ωB97X-D3(BJ) predicts that gaseous WBr3⁺ (triplet, cation of: tungsten tribromide) (remark: a ground state's spin is unsure) has a length of the shortest bond between central W and ligand Br of 2.306 angstrom, a longest W(center)–Br(ligand) distance of 2.326 angstrom, a smallest Br–W–Br bond angle of 115 degrees and a widest angle at tungsten between two W–Br bonds of 130 degrees.